| Crystal | Functional | Remark | Dissociation energy at 0 K [eV] |
|---|---|---|---|
| gas-phase dissociation WO2(OH)(OtBu)⁻ → WO2(OH)⁻ + OtBu | ωB97M-V//ωB97X-D3(BJ) | not checked against measurements | 3.63 |